First-principles data

formula & symmetry & system & functional & remark & result \\
\hline
α-quartz GeO$_{2}$ & P3$_{1}$21, #152 & substitutional S impurity at the O site, charge +1, spin 1/2, about C1 symmetry, nucleus: Ge with 3 O at 1.72 Å and 1 S at 2.26 Å, 2.26 Å from the atom with the most spin, mean of 2 alike & HSE06 & a lower, rearranged state exists & ⁷³Ge quadrupolar coupling constant -50.0 MHz; EFG asymmetry (V$_{xx}$ − V$_{yy}$)/V$_{zz}$ 0.23; spin-up minus spin-down electron count in the atom's Voronoi cell -0.003 electrons; local s-channel spin population (PAW-sphere projection) -0.003 electrons; site-projected net spin of p character (PAW sphere) -0.009 electrons \\
monoclinic ZrO$_{2}$ & - & substitutional Ge impurity at the Zr site adjacent to a substitutional Ta impurity at the Zr site, charge 0, spin 1/2, about C1 symmetry, nucleus: Ge with 3 O at 1.84 to 1.86 Å, part of the defect and with the most spin & DD-PBE0 on HSE06 geometries & this charge is never the stable one & ⁷³Ge quadrupolar coupling constant 29.7 MHz; spin-up minus spin-down electron count in the atom's Voronoi cell 0.478 electrons \\